{"compound": "polar orthorhombic (Pca21) HfO2 with Y on 6.25% of the cation sites and Ta on 6.25% of the cation sites", "system": "(001) film at -2% biaxial strain, one quasi-random Hf28Y2Ta2O64 cell", "method": "r2SCAN+rVV10", "average Bader charge per Hf atom [e]": 2.73}